Task: estimate the r2SCAN result for the (1-10) surface of AlMg15Si15BAs24P8 (P1) (remark: may be polar).
Answer: surface energy per unit area 0.76 J/m^2

Task: estimate the r2SCAN result for W4BaB4 (I-42m).
Answer: absolute value of the spin polarization at E_F 28 % and min(E_non-FM) − E_FM -54 meV per magnetic atom

Task: estimate the a learned potential, on slabs that it relaxed and DFT didn't result for Bi6CuZr6S19Cl5 (P21/m) (face: (2 3 0)).
Answer: weighted surface energy ⟨γ⟩ from the Wulff construction (slabs optimised with an ML potential, not with DFT) 0.29 J/m^2, area fraction of the dominant facet family in the Wulff shape (MLIP-relaxed slabs, no DFT relaxation) 31 %, Wulff shape flatness (MLIP-relaxed slabs, no DFT relaxation) 1.14, elongation of the equilibrium crystal shape from slabs relaxed with a machine-learned potential rather than DFT 2.64 and Wulff particle sphericity Ψ (surface slabs relaxed by a machine-learning force field, not DFT) 0.80

Task: estimate the r2SCAN+rVV10 result for the V_Se^{0} defect in CdLuAsSe (P3m1) (Se-rich limit).
Answer: E_form 3.82 eV

Task: estimate the r2SCAN+rVV10 result for the (100) surface of CaMo2SiO12P2 (C2/c).
Answer: surface energy per unit area 1.03 J/m^2

Task: estimate the r2SCAN+rVV10 result for Au7Sr4 (P2/m).
Answer: cell volume per atom 25.8 Å³ per atom

Task: estimate the r2SCAN+U+rVV10 result for NaVO3 (Cmcm).
Answer: bulk modulus B 59 GPa

Task: estimate the r2SCAN+rVV10 result for the (100) surface of In2HgS4 (Fd-3m) (remark: may be polar).
Answer: surface energy per unit area 0.66 J/m^2

Task: estimate the r2SCAN+rVV10 result for the (01-16) surface of Cd2Ca5Sr2Se3S6 (P-3m1).
Answer: surface energy per unit area 0.56 J/m^2

Task: estimate the r2SCAN result for TiAsS2 (P-3m1).
Answer: ρ 3.58 g cm⁻³, decomposition energy (negative if stable) 3 meV/atom, crystal binding energy relative to isolated atoms 4.49 eV atom⁻¹ and total DOS at the Fermi energy 0.10 per eV per atom

Task: estimate the r2SCAN+rVV10 result for HgAg2GeTe4 (I-42m).
Answer: ρ 6.56 g cm⁻³, decomposition energy (negative if stable) 12 meV/atom, crystal binding energy relative to isolated atoms 2.73 eV atom⁻¹ and total DOS at the Fermi energy 0.02 per eV per atom

Q: What does r2SCAN give for the (221) surface of AlGa2Hf (P4/mmm)?
A: The electron work function is 4.21 eV.

Task: estimate the r2SCAN+rVV10 result for 6H-MgRbCl3.
Answer: magnetization M 0.00 μB/atom

Task: estimate the r2SCAN+rVV10 result for Ba2XeO6 (P-3m1).
Answer: bulk modulus B 81 GPa

Task: estimate the HSE06 result for the V_O^{0} defect in chrysoberyl (Al2BeO4).
Answer: vacancy-induced change in total magnetic moment 0.00 Bohr magnetons

Task: estimate the r2SCAN result for the (010) surface of ZrGe2 (Cmcm).
Answer: electron work function 4.25 eV

Q: What does PBEsol give for Ca2Rh6B (Fm-3m)?
A: The ρ is 8.92 g cm⁻³, the decomposition energy (negative if stable) is 100 meV/atom and the total DOS at the Fermi energy is 0.70 per eV per atom.

Task: estimate the r2SCAN+rVV10 result for the (321) surface of Cs-I.
Answer: surface energy per unit area 0.10 J/m^2

Task: estimate the r2SCAN result for the (001) surface of ZrMnN2 (Pnma).
Answer: surface energy per unit area 1.52 J/m^2

Task: estimate the HSE06 with spin-orbit coupling where it matters, over all directions result for TaIO5 (Pm).
Answer: conduction-band effective mass 0.81 mₑ

Task: estimate the r2SCAN result for Ni7Fe5 (C2/m).
Answer: shear modulus μ 80 GPa and E-modulus 211 GPa

Q: What does HSE06 give for Mo2Ga3La3O12 (Ia-3d)?
A: The calculated direct gap E_g^dir is 2.30 eV and the calculated E_g^SOC is 2.28 eV.

Q: What does r2SCAN give for CsSc3Os2Sn (I4/mmm) (remark: the magnetic order is undecided)?
A: The magnetization M is 0.04 μB/atom.

Task: estimate the r2SCAN result for Sc2VO4(PO4) (I-4m2).
Answer: ΔE_f -3.14 eV atom⁻¹